Computed values

compound & symmetry & theory & result \\
\hline
Bi1 In1 Ni2 & Pmn2$_{1}$, #31 & GGA-PBE & lattice parameter along the a axis 4.078 Å; b lattice parameter 6.553 Å; c 5.356 Å; crystal density 10.24 g/cm³; mean nearest-neighbour distance 2.638 Å; distance from indium to the closest atom in its first coordination shell 2.670 Å \\
Mg1 O2 Sn1 & Imma, #74 & rev-vdW-DF2 & theoretical band gap E$_{g}$ 1.8 eV \\